Fe5Co2Ni in I4/mmm, +2% biaxial strain in the (001) plane by PBEsol → net magnetic moment 2.16 μB per atom
TlNbOBr4 in C2, -0.8% biaxial strain in the (010) plane by rev-vdW-DF2 → mean electron effective mass 0.84 electron masses